Computed values

## hydroxylated monoclinic ZrO2(-111) with 4.5 bridging OH/nm², reaction O-H* + BCl3 → O-BCl2* + HCl (first ligand exchange), 1.33 nm² supercell
r2SCAN+rVV10 results
remark: this method missed its lab check on barriers
ΔE‡ (from the adsorbed state): 1.15 eV
TS energy vs. separated reactants: -1.17 eV
reverse activation energy from an intermediate: 1.82 eV

## atomic F adsorbed on diamond(111), with one H on each top C atom, at an adsorbate coverage of 1.14 per square nanometre
r2SCAN+rVV10 results
remark: not checked against measurements; the gap nearly closes, so it's sensitive to the cell and method; at best metastable, as a reacted form is lower in r2SCAN+rVV10
E_ads (negative for stable adsorption): -1.55 eV
binding energy relative to ½ F2 (negative = more stable than ½ F2): -0.68 eV

## amorphous indium-gallium oxide (3:1 In:Ga), O atom (bonded to 2 In and 1 Ga at 1.82 to 2.34 Å), sample 4, generated by quenching, no defect introduced
DFT-r2SCAN results
remark: such values missed their lab check; a learned potential made the glass
¹⁷O quadrupole coupling C_Q (eQV_zz/h): 4.71 MHz
electric-field-gradient (EFG) asymmetry η: 0.54

## protolytic ligand substitution of TiF4(g) with HN(CH3)2(g) that produces Ti(N(CH3)2)F3(g) and releases HF(g)
transition-state theory with Eckart tunneling on ωB97M-V//ωB97X-D3(BJ) results
remark: this method missed its lab check on rates
log10(k∞/k_coll) at 100 °C: -13.3
log10(k∞/k_coll) at 200 °C: -11.5
log10(k∞/k_coll) at 300 °C: -10.2
log10(k∞/k_coll) at 400 °C: -9.4